{"compound": "isolated Cu⁰–As⁰ atom pair", "system": "lowest state found, referenced to the free atoms", "method": "scalar-relativistic PBE0", "remark": "not checked against measurements", "interaction energy ΔE_int at 0.25 Å [eV]": 9792.0, "interaction energy ΔE_int at 0.3 Å [eV]": 6445.5, "interaction energy ΔE_int at 0.35 Å [eV]": 4289.3, "interaction energy ΔE_int at 0.4 Å [eV]": 2911.8, "interaction energy ΔE_int at 0.45 Å [eV]": 2056.6, "interaction energy ΔE_int at 0.5 Å [eV]": 1502.7}
{"compound": "an isolated pair of neutral F and La atoms", "system": "lowest electronic state found, relative to the separate atoms", "method": "scalar-relativistic MP2", "remark": "not checked against measurements", "interaction energy ΔE_int at 0.2 Å [eV]": 9018.5, "interaction energy ΔE_int at 0.25 Å [eV]": 5539.9, "interaction energy ΔE_int at 0.3 Å [eV]": 3665.4, "interaction energy ΔE_int at 0.4 Å [eV]": 1804.0, "interaction energy ΔE_int at 0.45 Å [eV]": 1297.6, "interaction energy ΔE_int at 0.5 Å [eV]": 953.5}
{"compound": "isolated P⁰–Kr⁰ atom pair", "system": "lowest state found, referenced to the free atoms", "method": "scalar-relativistic MP2", "remark": "not checked against measurements", "interaction energy ΔE_int at 1.8 Å [eV]": 5.722, "interaction energy ΔE_int at 2 Å [eV]": 3.374, "interaction energy ΔE_int at 2.2 Å [eV]": 2.409, "interaction energy ΔE_int at 2.4 Å [eV]": 1.718, "interaction energy ΔE_int at 2.6 Å [eV]": 0.962, "interaction energy ΔE_int at 2.8 Å [eV]": 0.522}
{"compound": "isolated Be⁰–Ca⁰ atom pair", "system": "lowest state found, referenced to the free atoms", "method": "scalar-relativistic MP2", "remark": "not checked against measurements; less sure, as one determinant describes the pair poorly", "interaction energy ΔE_int at 2.6 Å [eV]": 0.716, "interaction energy ΔE_int at 2.8 Å [eV]": 0.457}
{"compound": "isolated Si⁰–Ge⁰ atom pair", "system": "lowest state found, referenced to the free atoms", "method": "scalar-relativistic PBE0", "remark": "not checked against measurements", "interaction energy ΔE_int at 0.2 Å [eV]": 8525.4, "interaction energy ΔE_int at 0.25 Å [eV]": 5336.6, "interaction energy ΔE_int at 0.3 Å [eV]": 3480.5, "interaction energy ΔE_int at 0.35 Å [eV]": 2345.5, "interaction energy ΔE_int at 0.4 Å [eV]": 1640.2, "interaction energy ΔE_int at 0.45 Å [eV]": 1188.7}
{"compound": "isolated Ga⁰–Se⁰ atom pair", "system": "lowest state found, referenced to the free atoms", "method": "scalar-relativistic ωB97M-V", "remark": "not checked against measurements", "interaction energy ΔE_int at 2 Å [eV]": -2.727}
{"compound": "an isolated pair of neutral Mg and Sc atoms", "system": "lowest electronic state found, relative to the separate atoms", "method": "scalar-relativistic LDA", "remark": "not checked against measurements", "interaction energy ΔE_int at 0.45 Å [eV]": 807.6, "interaction energy ΔE_int at 0.5 Å [eV]": 591.5, "interaction energy ΔE_int at 0.6 Å [eV]": 339.9, "interaction energy ΔE_int at 0.7 Å [eV]": 213.1, "interaction energy ΔE_int at 0.8 Å [eV]": 143.6, "interaction energy ΔE_int at 0.9 Å [eV]": 100.1}
{"compound": "isolated Ba⁰–Hf⁰ atom pair", "system": "lowest state found, referenced to the free atoms", "method": "scalar-relativistic Hartree-Fock", "remark": "not checked against measurements; lacks spin-orbit coupling, which matters here", "interaction energy ΔE_int at 1.8 Å [eV]": 16.20, "interaction energy ΔE_int at 2 Å [eV]": 7.960, "interaction energy ΔE_int at 2.2 Å [eV]": 4.038, "interaction energy ΔE_int at 2.4 Å [eV]": 2.138, "interaction energy ΔE_int at 2.6 Å [eV]": 1.091}
{"compound": "an isolated pair of neutral Ca and W atoms", "system": "lowest electronic state found, relative to the separate atoms", "method": "scalar-relativistic ωB97M-V", "remark": "not checked against measurements; lacks spin-orbit coupling, which matters here", "interaction energy ΔE_int at 1 Å [eV]": 141.4, "interaction energy ΔE_int at 1.1 Å [eV]": 90.51, "interaction energy ΔE_int at 1.2 Å [eV]": 59.10, "interaction energy ΔE_int at 1.3 Å [eV]": 38.40, "interaction energy ΔE_int at 1.4 Å [eV]": 24.58, "interaction energy ΔE_int at 1.5 Å [eV]": 15.59}
{"compound": "isolated Na⁰–Si⁰ atom pair", "system": "lowest state found, referenced to the free atoms", "method": "scalar-relativistic MP2", "remark": "not checked against measurements", "interaction energy ΔE_int at 0.35 Å [eV]": 1023.9, "interaction energy ΔE_int at 0.4 Å [eV]": 740.0, "interaction energy ΔE_int at 0.45 Å [eV]": 557.5, "interaction energy ΔE_int at 0.5 Å [eV]": 436.8, "interaction energy ΔE_int at 0.6 Å [eV]": 274.0, "interaction energy ΔE_int at 0.7 Å [eV]": 159.0}
{"compound": "isolated neutral Re–Re atom pair", "system": "lowest state found, referenced to the free atoms", "method": "scalar-relativistic ωB97M-V", "remark": "not checked against measurements", "interaction energy ΔE_int at 1 Å [eV]": 277.3}
{"compound": "an isolated pair of neutral P and Te atoms", "system": "lowest electronic state found, relative to the separate atoms", "method": "scalar-relativistic CCSD(T)", "remark": "not checked against measurements", "interaction energy ΔE_int at 1 Å [eV]": 134.7, "interaction energy ΔE_int at 1.1 Å [eV]": 91.25, "interaction energy ΔE_int at 1.2 Å [eV]": 62.10, "interaction energy ΔE_int at 1.3 Å [eV]": 41.63, "interaction energy ΔE_int at 1.4 Å [eV]": 27.00, "interaction energy ΔE_int at 1.5 Å [eV]": 16.62}
{"compound": "isolated O⁰–Y⁰ atom pair", "system": "lowest state found, referenced to the free atoms", "method": "scalar-relativistic MP2", "remark": "not checked against measurements", "interaction energy ΔE_int at 0.3 Å [eV]": 2542.8, "interaction energy ΔE_int at 0.35 Å [eV]": 1731.3, "interaction energy ΔE_int at 0.4 Å [eV]": 1218.4, "interaction energy ΔE_int at 0.45 Å [eV]": 884.3, "interaction energy ΔE_int at 0.5 Å [eV]": 658.7, "interaction energy ΔE_int at 0.6 Å [eV]": 381.5}
{"compound": "an isolated pair of neutral Rb and Lu atoms", "system": "lowest electronic state found, relative to the separate atoms", "method": "scalar-relativistic CCSD(T)", "remark": "not checked against measurements", "interaction energy ΔE_int at 1.6 Å [eV]": 23.42, "interaction energy ΔE_int at 1.8 Å [eV]": 12.34, "interaction energy ΔE_int at 2 Å [eV]": 6.671, "interaction energy ΔE_int at 2.2 Å [eV]": 3.705, "interaction energy ΔE_int at 2.4 Å [eV]": 2.107, "interaction energy ΔE_int at 2.6 Å [eV]": 1.208}
{"compound": "isolated neutral Te–Te atom pair", "system": "lowest state found, referenced to the free atoms", "method": "scalar-relativistic ωB97M-V", "remark": "not checked against measurements", "interaction energy ΔE_int at 0.35 Å [eV]": 9777.5, "interaction energy ΔE_int at 0.4 Å [eV]": 6861.3, "interaction energy ΔE_int at 0.45 Å [eV]": 4962.6, "interaction energy ΔE_int at 0.5 Å [eV]": 3672.8, "interaction energy ΔE_int at 0.6 Å [eV]": 2071.6, "interaction energy ΔE_int at 0.7 Å [eV]": 1227.2}
{"compound": "isolated Be⁰–Os⁰ atom pair", "system": "lowest state found, referenced to the free atoms", "method": "scalar-relativistic Hartree-Fock", "remark": "not checked against measurements; lacks spin-orbit coupling, which matters here", "interaction energy ΔE_int at 0.7 Å [eV]": 162.1, "interaction energy ΔE_int at 0.8 Å [eV]": 97.99, "interaction energy ΔE_int at 0.9 Å [eV]": 60.43, "interaction energy ΔE_int at 1 Å [eV]": 37.98, "interaction energy ΔE_int at 1.1 Å [eV]": 24.30, "interaction energy ΔE_int at 1.2 Å [eV]": 15.90}